Sc4Ga2O (space group #139) | DFT-r2SCAN | mass of Al taken up in step 1 relative to initial sample mass: 2.8 %
BeTe(100) deposited on PrN(100) | r2SCAN+rVV10 | interfacial work of separation: 1.46 J/m² | closest atomic contact across the interface: 1.58 Å | potential step due to the interface dipole: 2.33 eV
PtCoO2(0001) deposited on Si2CN4(100) | r2SCAN+rVV10 (remark: this method failed a lab check: work of separation) | interfacial work of separation: 3.06 J/m²
Sn(101) deposited on Hf3Si2(100), lattice match 2 | r2SCAN+rVV10 | interfacial work of separation: 2.48 J/m² | closest atomic contact across the interface: 2.64 Å | contact potential across the interface: 0.974 eV
VB(010) deposited on Ge4As2Te7(0001) | r2SCAN+rVV10 (remark: this method failed a lab check: work of separation) | interfacial work of separation: 2.89 J/m²
BaZrN2 (space group #129) | r2SCAN+rVV10 | net spin moment: 0.00 Bohr magnetons per atom
Ru(0001)–LiF(001) interface | r2SCAN+rVV10 | interface distance d_int: 2.94 Å
Ta2N(10-10)/SeO2(100) Schottky contact | r2SCAN+rVV10 with HSE06 band edges (remark: this method failed a lab check: a barrier's change between two metals on one substrate) | Ec − EF at the interface: 2.15 eV | EF − Ev at the interface: 2.87 eV